Calculated properties

Ca and Zr co-doped wurtzite AlN (16.7% and 16.7% of cation sites, respectively), (0001) film, equibiaxial strain +1%, one SQS realization, cell contents Al32Ca8Zr8N48; r2SCAN+rVV10 (remark: this method missed its lab check); ε∞ (E ⊥ c): 5.12; optical dielectric constant along the c-axis: 5.28
wurtzite Al0.67Sc0.33N with La on 8.33% of the cation sites, (0001) film at -3% biaxial strain, one quasi-random Al28Sc16La4N48 cell; GGA-PBEsol (remark: the same calculation in r2SCAN+rVV10 missed its lab check); ε∞ (E ⊥ c): 6.01; optical dielectric constant along the c-axis: 6.13
w-GaN:Sc with Sc at 25% of cation sites, (0001) film, equibiaxial strain +3%, one SQS realization, cell contents Ga36Sc12N48; r²SCAN (remark: the same calculation in r2SCAN+rVV10 missed its lab check); ε∞ (E ⊥ c): 5.86; optical dielectric constant along the c-axis: 5.93
Zn and Si co-doped wurtzite GaN (16.7% and 16.7% of cation sites, respectively), (0001) film, equibiaxial strain -2%, one SQS realization, cell contents Ga32Zn8Si8N48; r²SCAN (remark: the same calculation in r2SCAN+rVV10 missed its lab check); ε∞ (E ⊥ c): 5.18; optical dielectric constant along the c-axis: 5.50
wurtzite AlN with Ca on 16.7% of the cation sites and Hf on 16.7% of the cation sites, (0001) film at -3% biaxial strain, one quasi-random Al32Ca8Hf8N48 cell; r²SCAN (remark: the same calculation in r2SCAN+rVV10 missed its lab check); ε∞ (E ⊥ c): 4.94; optical dielectric constant along the c-axis: 5.10
Ca and Zr co-doped wurtzite AlN (12.5% and 12.5% of cation sites, respectively), zero external stress, random alloy modelled by one Al36Ca6Zr6N48 SQS; LDA (remark: the same calculation in r2SCAN+rVV10 missed its lab check); ε∞ (E ⊥ c): 5.30; optical dielectric constant along the c-axis: 5.56
Sn-doped wurtzite Zn0.67Mg0.33O with Sn on 4.17% of cation sites and charge-compensating vacancies on 4.17% of cation sites, zero external stress, random alloy modelled by one Zn28Mg16Sn2O48 SQS; LDA (remark: the same calculation in r2SCAN+rVV10 missed its lab check); ε∞ (E ⊥ c): 4.00; optical dielectric constant along the c-axis: 4.12
Zn and Ta co-doped wurtzite GaN (16.7% and 8.33% of cation sites, respectively), zero external stress, random alloy modelled by one Ga36Zn8Ta4N48 SQS; r²SCAN (remark: the same calculation in r2SCAN+rVV10 missed its lab check); ε∞ (E ⊥ c): 5.78; optical dielectric constant along the c-axis: 5.99
w-AlN:Gd with Gd at 16.7% of cation sites, zero external stress, random alloy modelled by one Al40Gd8N48 SQS; r²SCAN (remark: the same calculation in r2SCAN+rVV10 missed its lab check); ε∞ (E ⊥ c): 4.83; optical dielectric constant along the c-axis: 4.95
Ca and Ti co-doped wurtzite AlN (16.7% and 16.7% of cation sites, respectively), (0001) film, equibiaxial strain -3%, one SQS realization, cell contents Al32Ca8Ti8N48; GGA-PBEsol (remark: the same calculation in r2SCAN+rVV10 missed its lab check); ε∞ (E ⊥ c): 5.66; optical dielectric constant along the c-axis: 5.90
Ca and Si co-doped wurtzite AlN (16.7% and 16.7% of cation sites, respectively), (0001) film, equibiaxial strain 0%, one SQS realization, cell contents Al32Ca8Si8N48; r2SCAN+rVV10 (remark: this method missed its lab check); ε∞ (E ⊥ c): 4.49; optical dielectric constant along the c-axis: 4.61
Sr and Hf co-doped wurtzite GaN (12.5% and 12.5% of cation sites, respectively), zero external stress, random alloy modelled by one Ga36Sr6Hf6N48 SQS; LDA (remark: the same calculation in r2SCAN+rVV10 missed its lab check); ε∞ (E ⊥ c): 6.37; optical dielectric constant along the c-axis: 6.51